Task: estimate the DFT (LDA) result for NaPtPS2O2 (Ima2) (remark: doubtful: it includes the strain energy of another functional's geometry).
Answer: mixing enthalpy with respect to I4/mcm NaPtPS$_{4}$ and I4/mcm NaPtPO$_{4}$ 29.54 meV/atom